DFT results

| Formula | Symmetry | Case | Functional | Remark | Result | lab value |
|---|---|---|---|---|---|---|
| intermetallic LaPtBi | P63mc | (11-20) face, 4.7 Å film | DFT-r2SCAN | - | surface energy γ 0.75 J m⁻² | - |
| intermetallic MnFe3Co2 | Cmmm | (100) face, 7.9 Å film | SOGGA | - | net magnetization 2.45 μB per atom | - |
| intermetallic MgLaRu | P31m | neutral V_Ru (next to 6 La and 3 Mg), 27-atom cell | r²SCAN+D3(BJ)-ATM | - | mean density of states in a window of roughly ±0.4 eV centred on EF 0.540 states/eV per atom | - |
| Sc2S2Se | Immm | (100) face, 14.9 Å film | GAM | - | VBM depth below vacuum 5.13 eV | - |
| LuSn2 | Cmcm | (001) surface, 4.3 Å film | DFT-HSE06 | doubtful: it includes the strain energy of another functional's geometry | surface energy γ 0.80 J m⁻² | - |
| Hf2FePtSb2 (hafnium iron platinum antimonide) | I-42d | (110) face, 6.6 Å film | DFT-PBEsol | - | work function Φ 4.19 eV | - |
| CaSn2O5 | Cmcm | neutral Sn vacancy, 48-atom cell | DD-r²SCANH | - | computed widest gap in the density of states around EF 4.129 eV; computed ε(lowest unoccupied) − ε(highest occupied) 4.129 eV; total magnetization of the cell 2 Bohr magnetons; max. atomic spin moment ms 0.828 Bohr magnetons | - |
| Zr4PN2 | Cmcm | neutral B interstitial, 28-atom cell | r²SCAN+rVV10 | - | mean density of states in a window of roughly ±0.4 eV centred on EF 0.406 states/eV per atom | - |
| intermetallic La2AgCu | Pmc21 | (110) face, 11.0 Å film | WC | doubtful: it includes the strain energy of another functional's geometry | surface energy γ 1.29 J m⁻² | - |
| intermetallic Fe4CoPd2Cu | P4/mmm | - | DFT-r2SCAN | - | net magnetization 1.74 μB per atom | - |
| Zr15C10N2O3 | P-1 | far pair | HISS | - | mean density of states in a window of roughly ±0.4 eV centred on EF 0.223 states/eV per atom | - |
| ScGaAl4N6 | P3m1 | - | DFT-r2SCAN | - | cell parameter a 3.176 angstrom; cell parameter along the c axis 15.40 angstrom | - |
| orthorhombic perovskite ScYO3 | - | - | DFT-HSE06 | - | computed widest gap in the density of states around EF 6.373 eV; computed ε(lowest unoccupied) − ε(highest occupied) 6.373 eV | ScYO3 (amorphous): band gap 6.0 eV (film) |
| SnSi5C3Ge3 | Pmm2 | neutral Sn_Si (site 4 of 5), 48-atom cell | SG4 | - | mean density of states in a window of roughly ±0.4 eV centred on EF 0.128 states/eV per atom | - |
| intermetallic W2Ni3IrCo2 | Pm | - | DFT-r2SCAN | - | bulk modulus 297 GPa | - |
| TaCrN (tantalum chromium nitride) | P31m | C_N (site 2 of 2), 1 in 9 | DFT-HSE06 | - | mean density of states in a window of roughly ±0.4 eV centred on EF 0.431 states/eV per atom | - |